Relaxed structures from a DFT study of randomly placed Sb atoms on Mo sites in Mo (Im-3m); 3.0 per 100 lattice sites

They can include metastable forms, forms that only their symmetry keeps from distorting, and reference structures, such as a clean host or a free molecule. Many lattices were held, and may come from another functional. Learned potentials proposed many of the starting structures, and made any amorphous part.

A periodic cell (194 Mo and 6 Sb atoms), relaxed in PBEsol with the lattice free:
200
Lattice="-3.1263 -6.2563 -12.5187 3.1263 -12.5175 6.2619 -14.093 -1.5679 4.7026" pbc="T T T"
Mo -4.703 -7.826 -10.945
Mo -6.256 -9.386 -9.39
Mo -3.135 -9.387 -9.376
Mo -3.122 -6.255 -9.39
Mo -6.25 -6.249 -9.38
Mo -1.573 -14.079 -7.819
Mo -4.686 -10.952 -7.833
Mo -7.814 -10.946 -7.824
Mo -1.558 -10.95 -7.832
Mo -14.14 -7.796 -7.76
Mo -10.937 -7.809 -7.773
Mo -7.813 -7.81 -7.821
Mo -4.697 -7.821 -7.826
Mo -1.569 -7.816 -7.81
Mo -4.697 -4.691 -7.82
Mo -0.01 -18.766 -6.254
Mo -6.257 -15.64 -6.251
Mo -3.13 -15.642 -6.259
Mo -9.429 -12.557 -6.287
Mo -6.22 -12.556 -6.286
Mo -3.128 -9.393 -6.257
Mo -9.43 -9.349 -6.279
Mo -6.227 -9.347 -6.298
Mo -9.386 -6.262 -6.25
Mo -6.269 -6.25 -6.254
Mo -3.138 -6.266 -6.258
Mo -12.53 -12.529 -6.218
Mo -3.116 -12.517 -6.249
Mo -15.674 -9.383 -6.216
Mo -12.539 -9.375 -6.232
Mo -12.533 -6.254 -6.239
Mo -7.817 -17.187 -4.711
Mo -4.678 -17.195 -4.691
Mo -1.56 -17.215 -4.693
Mo -14.092 -14.089 -4.669
Mo -10.969 -14.096 -4.695
Mo -7.821 -14.102 -4.686
Mo -4.68 -14.087 -4.699
Mo -1.557 -14.077 -4.687
Mo -14.084 -10.953 -4.663
Mo -10.964 -10.959 -4.667
Sb -7.827 -10.953 -4.692
Mo -4.686 -10.942 -4.685
Mo -1.575 -10.947 -4.696
Mo -14.091 -7.831 -4.675
Mo -10.96 -7.818 -4.679
Mo -7.817 -7.816 -4.684
Mo -4.677 -7.805 -4.696
Mo -1.567 -7.823 -4.689
Mo -7.811 -4.692 -4.691
Mo -4.693 -4.692 -4.688
Mo -1.572 -4.69 -4.711
Mo -9.428 -18.743 -3.116
Mo -6.216 -18.72 -3.097
Mo -12.545 -15.65 -3.132
Mo -9.407 -15.655 -3.125
Mo -6.256 -15.639 -3.131
Mo -3.135 -15.636 -3.124
Mo -0.01 -15.642 -3.126
Mo -9.437 -12.55 -3.096
Mo -6.225 -12.553 -3.096
Mo -12.538 -12.523 -3.112
Mo -3.125 -12.516 -3.13
Mo -0.013 -12.513 -3.129
Mo -12.536 -9.399 -3.13
Mo -6.221 -9.351 -3.099
Mo -3.117 -9.387 -3.133
Mo -9.433 -9.345 -3.084
Mo -15.664 -6.261 -3.126
Mo -12.531 -6.275 -3.1
Mo -3.138 -6.264 -3.131
Mo -9.397 -6.249 -3.131
Mo -6.267 -6.249 -3.121
Mo -6.257 -3.141 -3.138
Mo -3.139 -3.127 -3.13
Mo -14.097 -17.214 -1.557
Mo -11.001 -17.238 -1.592
Mo -7.783 -17.237 -1.589
Mo -4.687 -17.209 -1.562
Mo -14.094 -14.083 -1.552
Mo -7.79 -14.061 -1.585
Mo -4.683 -14.097 -1.572
Mo -1.569 -14.084 -1.566
Mo -10.994 -14.049 -1.593
Mo -14.092 -10.961 -1.552
Mo -7.833 -10.95 -1.573
Mo -4.681 -10.957 -1.554
Mo -1.548 -10.958 -1.579
Mo -14.093 -7.833 -1.574
Mo -10.954 -7.82 -1.56
Mo -4.689 -7.812 -1.578
Mo -1.577 -7.836 -1.565
Mo -14.089 -4.699 -1.56
Mo -10.952 -4.692 -1.569
Mo -7.822 -4.706 -1.573
Mo -4.687 -4.691 -1.565
Mo -1.573 -4.698 -1.563
Mo -1.569 -1.552 -1.566
Mo -10.969 -10.945 -1.544
Mo -7.825 -7.816 -1.546
Mo -9.419 -3.153 -0.053
Mo -6.211 -3.161 -0.056
Mo -12.543 -18.79 0.016
Mo -12.541 -15.655 0.019
Sb -9.398 -15.65 0.013
Mo -6.261 -15.658 0.001
Mo -3.135 -15.654 0.008
Mo 0.003 -15.647 0.004
Mo -3.098 -12.553 -0.037
Mo -12.544 -12.511 0.012
Mo -9.41 -12.518 0.015
Mo -6.297 -12.547 -0.024
Mo 0.006 -12.513 -0.008
Mo -12.53 -9.397 -0.003
Mo -9.405 -9.403 0.007
Mo 0.002 -9.387 -0.001
Mo -6.309 -9.342 -0.026
Mo -3.097 -9.345 -0.037
Mo -12.532 -6.26 0.005
Mo -9.392 -6.278 -0.019
Mo -6.261 -6.258 0.001
Mo -0.04 -6.295 0.045
Mo -3.139 -6.246 0.006
Mo -3.126 -3.128 0.004
Mo -0.049 -3.096 0.043
Mo -14.128 -7.863 1.532
Mo -10.92 -7.871 1.531
Mo -14.137 -4.66 1.528
Mo -10.973 -4.709 1.488
Mo -7.802 -4.738 1.549
Sb -7.751 -1.494 1.494
Mo -11 -17.257 1.61
Mo -7.787 -17.25 1.615
Mo -7.799 -14.054 1.61
Mo -4.686 -14.082 1.573
Mo -1.55 -14.096 1.561
Mo 1.559 -14.079 1.567
Mo -11.004 -14.046 1.609
Mo -14.09 -10.965 1.573
Mo -10.948 -10.954 1.574
Mo 1.558 -10.96 1.563
Mo -7.832 -10.944 1.562
Sb -4.698 -10.947 1.568
Mo -1.561 -10.95 1.566
Mo -7.827 -7.817 1.574
Mo -4.693 -7.819 1.562
Mo -1.559 -7.81 1.57
Mo -4.684 -4.717 1.579
Mo -1.58 -4.692 1.576
Mo -4.671 -1.568 1.554
Mo -6.261 -15.654 3.142
Mo -9.401 -15.648 3.141
Mo -12.53 -12.506 3.14
Mo 0.004 -12.522 3.126
Mo -12.537 -9.4 3.137
Mo -9.407 -9.388 3.131
Mo 0.015 -9.39 3.126
Sb -12.534 -6.269 3.139
Mo -9.394 -6.279 3.139
Mo -6.275 -6.263 3.129
Mo -3.138 -6.252 3.129
Mo -0.011 -6.265 3.148
Mo -12.55 -3.127 3.145
Mo -6.217 -3.148 3.143
Mo -12.547 -15.644 3.16
Mo -3.098 -12.56 3.156
Mo -9.405 -12.51 3.153
Mo -6.303 -12.548 3.159
Mo -6.312 -9.354 3.174
Mo -3.094 -9.35 3.172
Sb -9.47 -3.201 3.204
Mo -10.96 -14.084 4.708
Mo -7.836 -14.081 4.695
Mo -4.686 -14.083 4.688
Mo -1.547 -14.079 4.677
Mo -10.964 -10.966 4.699
Mo 1.565 -10.952 4.697
Mo -7.839 -10.95 4.71
Mo -4.689 -10.928 4.688
Mo -1.544 -10.936 4.701
Mo -10.923 -7.874 4.746
Mo -7.824 -7.841 4.709
Mo -4.697 -7.811 4.7
Mo -1.562 -7.82 4.693
Mo -7.803 -4.751 4.748
Mo -10.993 -4.726 4.822
Mo -9.421 -15.645 6.241
Mo -6.302 -12.473 6.218
Mo -3.067 -12.449 6.207
Mo -9.412 -12.516 6.272
Mo 0.011 -12.514 6.257
Mo -12.531 -9.403 6.279
Mo -9.398 -9.398 6.268
Mo -6.276 -9.383 6.279
Mo -12.546 -6.271 6.286
Mo -10.972 -14.079 7.824
Mo -7.882 -14.056 7.809
Mo -10.952 -10.959 7.833
Mo -7.832 -10.949 7.83
Mo -9.422 -12.522 9.403

A periodic cell (194 Mo and 6 Sb atoms), relaxed in PBEsol with the lattice free:
200
Lattice="0.0133 -6.2615 -12.5224 -12.5182 -6.25 3.1382 -6.2668 12.5253 -6.2558" pbc="T T T"
Mo -7.854 4.664 -17.253
Mo -6.255 3.138 -15.656
Mo -12.517 0.032 -15.632
Mo -9.391 0.021 -15.634
Mo -12.518 3.141 -15.646
Mo -9.394 3.128 -15.647
Sb -6.254 6.265 -15.638
Mo -17.171 -1.584 -14.11
Mo -7.821 -1.555 -14.079
Sb -4.684 -1.56 -14.096
Mo -14.068 -1.541 -14.065
Mo -10.939 -1.544 -14.068
Mo -17.179 1.62 -14.118
Mo -14.08 1.59 -14.077
Mo -10.953 1.575 -14.074
Mo -7.827 1.577 -14.067
Mo -4.674 1.575 -14.083
Mo -10.963 4.7 -14.072
Mo -7.862 4.663 -14.044
Mo -12.494 -6.256 -12.509
Mo -6.273 -3.175 -12.491
Mo -3.075 -3.172 -12.495
Mo -15.634 -3.118 -12.504
Mo -12.526 -3.128 -12.517
Mo -9.391 -3.127 -12.533
Mo -15.641 0.012 -12.515
Mo -12.527 0.006 -12.513
Mo -9.391 0.023 -12.532
Mo -6.285 0.039 -12.506
Mo -3.083 0.04 -12.483
Mo -12.513 3.142 -12.514
Mo -9.387 3.142 -12.521
Mo -6.257 3.128 -12.524
Mo -15.636 3.151 -12.512
Mo -9.4 6.271 -12.508
Mo -6.254 6.262 -12.506
Mo -10.953 -7.827 -10.954
Mo -7.808 -7.826 -10.956
Mo -4.687 -7.822 -10.953
Mo -14.068 -4.675 -10.962
Mo -10.98 -4.73 -10.988
Mo -7.778 -4.735 -10.987
Mo -1.588 -4.661 -10.99
Mo -14.08 -1.555 -10.95
Mo -4.664 -1.569 -10.967
Mo -10.991 -1.522 -10.99
Mo -7.788 -1.539 -10.993
Mo -10.961 1.575 -10.957
Mo -7.82 1.573 -10.97
Mo -4.675 1.581 -10.96
Mo -10.947 4.698 -10.951
Mo -7.815 4.704 -10.958
Mo -14.067 -7.816 -10.944
Mo -4.68 -4.704 -10.945
Mo -17.171 -1.596 -10.901
Mo -17.174 1.623 -10.909
Mo -14.077 1.577 -10.934
Mo -14.079 4.709 -10.946
Mo -4.69 4.697 -10.945
Mo -7.825 7.83 -10.94
Mo -12.492 -9.373 -9.395
Mo -9.373 -9.374 -9.385
Mo -12.512 -6.262 -9.385
Mo -9.38 -6.269 -9.38
Mo -6.228 -6.268 -9.392
Mo -3.122 -6.259 -9.392
Mo -15.63 -3.111 -9.379
Mo -12.523 -3.116 -9.382
Sb -9.382 -3.133 -9.392
Mo -6.241 -3.146 -9.383
Mo -3.138 -3.124 -9.384
Mo -6.175 -0.057 -9.446
Mo -15.629 0.016 -9.387
Mo -12.525 0.023 -9.391
Mo -9.41 -0.041 -9.436
Mo -3.1 -0.004 -9.386
Mo -15.651 3.146 -9.388
Mo -12.541 3.149 -9.399
Mo -9.423 3.155 -9.439
Mo -6.206 3.167 -9.442
Mo -12.519 6.273 -9.386
Mo -9.389 6.286 -9.395
Mo -6.267 6.272 -9.396
Mo -6.268 9.394 -9.389
Sb -7.741 1.498 -7.893
Mo -11.007 4.758 -7.854
Mo -14.06 -7.811 -7.806
Mo -10.941 -7.815 -7.819
Mo -7.818 -7.822 -7.821
Mo -14.078 -4.691 -7.808
Mo -10.985 -4.723 -7.776
Mo -7.772 -4.722 -7.786
Mo -4.685 -4.698 -7.819
Mo -1.596 -4.656 -7.788
Mo -14.091 -1.566 -7.828
Mo -4.669 -1.582 -7.834
Mo -1.561 -1.559 -7.819
Mo -10.992 -1.538 -7.785
Mo -7.781 -1.549 -7.78
Mo -17.22 1.583 -7.818
Mo -14.087 1.577 -7.824
Mo -10.992 1.564 -7.845
Mo -4.669 1.561 -7.824
Mo -17.218 4.714 -7.816
Mo -14.096 4.724 -7.821
Mo -4.69 4.698 -7.813
Mo -7.805 4.762 -7.842
Mo -10.962 7.839 -7.823
Mo -7.815 7.842 -7.819
Mo -4.705 7.831 -7.824
Mo -12.509 -9.373 -6.255
Mo -12.513 -6.261 -6.257
Mo -6.254 -6.254 -6.257
Mo -15.632 -3.127 -6.257
Mo -3.121 -3.123 -6.256
Mo -15.688 -0.027 -6.293
Mo -12.5 -0.032 -6.284
Mo -3.115 -0.004 -6.259
Mo -3.124 3.122 -6.263
Mo -15.683 3.185 -6.291
Mo -12.505 3.178 -6.291
Mo -15.656 6.281 -6.251
Mo -12.539 6.295 -6.254
Mo -9.396 6.293 -6.251
Mo -6.266 6.277 -6.265
Mo -9.398 9.39 -6.261
Mo -6.276 9.385 -6.267
Mo -9.385 -6.265 -6.243
Mo -12.514 -3.131 -6.236
Mo -9.38 -3.133 -6.248
Mo -6.235 -3.138 -6.249
Mo -9.402 -0.039 -6.23
Mo -6.201 -0.048 -6.219
Sb -9.465 3.214 -6.184
Mo -6.202 3.156 -6.249
Mo -10.945 -7.805 -4.685
Mo -14.087 -4.678 -4.682
Mo -10.955 -4.684 -4.677
Mo -7.824 -4.684 -4.685
Mo -4.688 -4.692 -4.696
Mo -14.079 -1.564 -4.688
Mo -10.945 -1.574 -4.682
Mo -7.822 -1.569 -4.674
Mo -4.694 -1.561 -4.689
Mo -1.562 -1.565 -4.691
Sb -14.09 1.575 -4.68
Mo -4.678 1.565 -4.689
Mo -1.562 1.559 -4.697
Mo -17.23 4.722 -4.694
Mo -14.104 4.725 -4.679
Mo -4.695 4.698 -4.694
Mo -14.099 7.834 -4.684
Mo -7.833 7.841 -4.688
Mo -4.707 7.83 -4.694
Mo -10.965 7.854 -4.684
Mo -11 1.542 -4.634
Mo -7.819 1.542 -4.64
Mo -11.017 4.781 -4.62
Mo -7.805 4.754 -4.649
Mo -6.3 3.09 -3.152
Mo -3.091 3.09 -3.17
Mo -6.301 6.317 -3.162
Mo -12.509 -9.372 -3.113
Mo -12.513 -6.252 -3.135
Mo -9.379 -6.259 -3.122
Mo -12.52 -3.132 -3.114
Mo -9.39 -3.126 -3.131
Mo -6.255 -3.128 -3.126
Mo -3.119 -3.13 -3.127
Mo -15.693 -0.027 -3.092
Mo -12.478 -0.032 -3.079
Mo -9.381 -0.004 -3.111
Mo -6.263 -0.009 -3.119
Mo -3.129 -0.008 -3.132
Mo -9.399 3.142 -3.094
Mo -15.692 3.18 -3.081
Mo -12.5 3.186 -3.074
Mo -15.646 6.285 -3.132
Mo -10.956 -4.687 -1.557
Mo -7.823 -4.682 -1.558
Mo -14.086 -1.571 -1.556
Mo -10.954 -1.56 -1.561
Mo -7.824 -1.559 -1.562
Mo -4.684 -1.562 -1.559
Mo -1.563 -1.566 -1.571
Mo -14.082 1.581 -1.551
Mo -7.83 1.557 -1.563
Mo -4.696 1.557 -1.558
Mo -1.554 1.554 -1.572
Mo -10.953 1.573 -1.545
Mo -12.515 -6.25 0.013
Mo -12.509 -3.121 0.007
Mo -9.387 -3.128 0.015
Mo -6.256 -3.122 0.005
Mo -9.389 -0.005 -0.002
Mo -6.263 -0.011 -0.001
Mo -3.145 -0.011 -0.01
Mo -0.002 0 -0.005
Mo -15.606 0.055 -0.014
Mo -10.953 -4.681 1.563

A periodic cell (194 Mo and 6 Sb atoms), relaxed in PBEsol with the lattice free:
200
Lattice="-0.0001 12.5169 6.2597 0.0002 6.2598 -12.5219 -15.6474 0 0.0002" pbc="T T T"
Mo -12.521 6.266 -12.507
Mo -9.38 6.261 -12.512
Mo -14.085 7.825 -10.969
Mo -10.953 7.821 -10.962
Mo -7.824 7.82 -10.967
Mo -4.693 7.836 -10.954
Mo -1.562 7.843 -10.954
Mo -15.636 6.275 -9.39
Mo -12.517 6.266 -9.389
Mo -9.391 6.271 -9.402
Mo -6.269 6.264 -9.393
Mo -3.134 6.265 -9.391
Mo -15.644 9.384 -9.384
Mo -12.516 9.388 -9.386
Mo -9.388 9.391 -9.386
Mo -6.259 9.387 -9.387
Mo -3.13 9.37 -9.399
Mo -15.605 12.481 -9.353
Mo -12.508 12.508 -9.392
Mo -9.386 12.509 -9.392
Mo -6.269 12.515 -9.381
Mo -3.167 12.477 -9.352
Mo -10.993 4.734 -7.872
Mo -7.797 4.743 -7.859
Mo -14.084 4.693 -7.82
Mo -4.722 4.743 -7.794
Mo -1.524 4.733 -7.796
Mo -14.078 7.824 -7.832
Mo -10.957 7.827 -7.837
Mo -7.829 7.834 -7.834
Mo -4.695 7.836 -7.827
Mo -1.56 7.827 -7.827
Mo -10.955 10.949 -7.824
Mo -4.695 10.948 -7.839
Mo -1.566 10.941 -7.816
Mo -14.077 10.951 -7.831
Mo -7.828 10.955 -7.844
Mo -14.073 14.08 -7.808
Mo -10.951 14.067 -7.811
Mo -7.825 14.081 -7.831
Mo -4.707 14.079 -7.835
Mo -1.558 14.082 -7.832
Mo -15.622 3.129 -6.262
Mo -12.522 3.134 -6.266
Sb -9.399 3.137 -6.256
Mo -6.28 3.136 -6.257
Mo -3.141 3.132 -6.255
Mo -15.645 6.264 -6.263
Mo -12.533 6.265 -6.258
Mo -9.38 6.266 -6.262
Mo -6.251 6.269 -6.262
Mo -3.127 6.281 -6.261
Mo -12.511 9.387 -6.255
Mo -9.392 9.375 -6.26
Mo -6.26 9.37 -6.266
Mo -3.127 9.389 -6.266
Mo -0.002 9.383 -6.259
Mo -12.521 12.518 -6.265
Mo -9.397 12.514 -6.275
Mo -6.258 12.513 -6.268
Mo -3.121 12.507 -6.271
Mo 0 12.511 -6.253
Mo -12.519 15.645 -6.256
Mo -9.39 15.647 -6.252
Mo -15.639 15.651 -6.267
Mo -6.266 15.662 -6.29
Mo -3.127 15.65 -6.265
Mo -4.693 14.085 -4.788
Mo -14.083 4.702 -4.694
Mo -10.993 4.728 -4.654
Mo -7.791 4.74 -4.66
Mo -4.726 4.738 -4.719
Mo -1.521 4.745 -4.721
Mo -14.079 7.823 -4.691
Mo -10.953 7.834 -4.701
Mo -7.827 7.828 -4.692
Mo -4.694 7.823 -4.7
Mo -1.564 7.838 -4.686
Mo -7.867 10.915 -4.742
Mo -4.653 10.907 -4.744
Mo -1.557 10.945 -4.702
Mo -14.086 10.951 -4.703
Mo -10.959 10.952 -4.685
Mo -1.522 14.045 -4.749
Mo -14.072 14.076 -4.695
Mo -10.963 14.08 -4.702
Mo -7.868 14.115 -4.744
Mo -14.073 17.209 -4.693
Mo -10.953 17.207 -4.713
Mo -7.836 17.217 -4.702
Mo -4.733 17.256 -4.733
Mo -1.526 17.256 -4.735
Mo -9.386 12.51 -3.153
Mo -15.643 3.126 -3.125
Mo -12.533 3.13 -3.122
Mo -9.377 3.132 -3.121
Mo -6.256 3.123 -3.12
Sb -3.125 3.13 -3.132
Mo -15.636 6.261 -3.147
Mo -12.521 6.255 -3.126
Mo -9.39 6.266 -3.116
Mo -6.262 6.277 -3.132
Mo -3.131 6.256 -3.137
Mo -15.643 9.385 -3.139
Mo -12.52 9.385 -3.136
Mo -9.4 9.376 -3.139
Mo -6.264 9.384 -3.125
Mo -3.118 9.377 -3.14
Mo -15.644 12.507 -3.123
Mo -12.508 12.521 -3.147
Sb -6.258 12.512 -3.145
Mo -3.124 12.515 -3.13
Mo -12.538 15.652 -3.145
Mo -9.388 15.658 -3.138
Mo -6.251 15.659 -3.148
Sb -3.12 15.652 -3.134
Mo 0 15.651 -3.137
Mo -14.073 1.57 -1.57
Mo -10.954 1.581 -1.552
Mo -7.833 1.571 -1.558
Mo -14.07 4.697 -1.567
Mo -10.956 4.699 -1.556
Mo -7.831 4.699 -1.556
Mo -14.076 7.825 -1.57
Mo -10.952 7.813 -1.575
Mo -7.822 7.811 -1.566
Mo -4.702 7.83 -1.57
Mo -1.561 7.838 -1.566
Mo -10.967 10.942 -1.57
Mo -14.091 10.959 -1.582
Mo -1.557 10.957 -1.577
Mo -14.088 14.079 -1.57
Mo -10.998 14.059 -1.611
Mo -7.825 14.087 -1.571
Mo -4.735 1.528 -1.531
Mo -1.523 1.53 -1.527
Mo -4.734 4.734 -1.531
Mo -1.526 4.729 -1.535
Mo -7.855 10.901 -1.54
Mo -4.657 10.918 -1.53
Mo -1.519 14.044 -1.536
Mo -4.686 14.081 -1.492
Mo -15.644 0.001 0.002
Mo -6.267 0.008 0
Mo -15.639 3.12 0.017
Mo -12.518 3.132 0.005
Mo -9.389 3.13 -0.006
Mo -6.265 3.134 0.015
Mo -3.13 3.124 0.005
Mo -15.608 6.226 -0.033
Mo -12.512 6.247 -0.005
Mo -3.168 6.232 -0.029
Mo -9.383 6.252 0.002
Mo -6.268 6.263 -0.001
Mo -12.544 9.345 -0.041
Mo -15.619 9.426 -0.043
Mo -9.354 9.353 -0.037
Mo -6.258 9.381 0.009
Mo -3.163 9.418 -0.034
Mo -12.57 12.541 -0.039
Mo -9.353 12.546 -0.03
Mo -6.246 12.504 0.003
Mo -3.121 12.503 0.007
Mo -0.003 12.518 0.001
Mo -4.727 14.043 1.545
Mo -1.527 14.035 1.536
Mo -14.073 4.684 1.56
Mo -10.953 4.701 1.565
Mo -7.823 4.691 1.559
Mo -4.704 4.687 1.571
Mo -1.564 4.689 1.576
Mo -14.089 7.814 1.575
Mo -10.967 7.818 1.571
Mo -7.808 7.813 1.568
Mo -4.698 7.822 1.564
Sb -1.566 7.823 1.573
Mo -7.825 10.946 1.578
Mo -14.069 10.967 1.568
Sb -10.954 10.95 1.568
Mo -4.717 10.954 1.572
Mo -1.553 10.951 1.559
Mo -10.989 14.047 1.605
Mo -14.09 14.096 1.558
Mo -7.793 14.06 1.605
Mo -6.26 9.385 3.132
Mo -15.644 12.514 3.133
Mo -6.259 12.503 3.125
Mo -3.135 12.522 3.13
Mo -12.548 9.344 3.169
Mo -9.351 9.343 3.165
Mo -15.615 9.422 3.168
Mo -3.166 9.438 3.177
Mo -12.56 12.547 3.177
Mo -9.356 12.543 3.18
Mo -4.695 10.945 4.696
Mo -14.094 10.953 4.713
Mo -10.958 10.955 4.696
Mo -7.812 10.954 4.709
Mo -1.56 10.96 4.697
Mo -3.129 12.515 6.259
